Calculated properties

At the transition-state theory with Eckart tunneling on ωB97M-V//ωB97X-D3(BJ) level, the reaction of MoOCl$_4$ with PH$_3$ to form MoO(PH$_2$)Cl$_3$ and HCl in the gas phase (remark: this method missed its lab check on rates) shows a log10 of the per-collision reaction probability at 100 °C in the high-pressure limit of -12.8, a log10 of the per-collision reaction probability at 200 °C in the high-pressure limit of -11.0, a log10 of the per-collision reaction probability at 300 °C in the high-pressure limit of -9.9 and a log10 of the per-collision reaction probability at 400 °C in the high-pressure limit of -9.0.

According to transition-state theory with Eckart tunneling on ωB97M-V//ωB97X-D3(BJ), the gas-phase protolysis Rh(CH2CHCH2)3 + CH3C(O)OH → Rh(CH2CHCH2)2(CH3C(O)O) + CH3CHCH2 (remark: this method missed its lab check on rates; part of the path wasn't followed, so the barrier may be higher) has a log10 of the per-collision reaction probability at 100 °C in the high-pressure limit of -12.8, a log10 of the per-collision reaction probability at 200 °C in the high-pressure limit of -11.5, a log10 of the per-collision reaction probability at 300 °C in the high-pressure limit of -10.6 and a log10 of the per-collision reaction probability at 400 °C in the high-pressure limit of -9.9.

According to transition-state theory with Eckart tunneling on ωB97M-V//ωB97X-D3(BJ), the vapor-phase conversion of TaH$_3$I$_2$ and SiH$_4$ into TaH$_4$I and SiH$_3$I by exchange of ligands (remark: not checked against measurements) has a log10 of the per-collision reaction probability at 100 °C in the high-pressure limit of -14.7, a log10 of the per-collision reaction probability at 200 °C in the high-pressure limit of -12.0, a log10 of the per-collision reaction probability at 300 °C in the high-pressure limit of -10.7 and a log10 of the per-collision reaction probability at 400 °C in the high-pressure limit of -9.9.

At the transition-state theory with Eckart tunneling on ωB97M-V//ωB97X-D3(BJ) level, the gas-phase protolysis MoO2F2 + (CH3)3CNH2 → MoO2((CH3)3CNH)F + HF (remark: this method missed its lab check on rates) shows a log10 of the per-collision reaction probability at 100 °C in the high-pressure limit of -9.1, a log10 of the per-collision reaction probability at 200 °C in the high-pressure limit of -8.5, a log10 of the per-collision reaction probability at 300 °C in the high-pressure limit of -8.1 and a log10 of the per-collision reaction probability at 400 °C in the high-pressure limit of -7.8.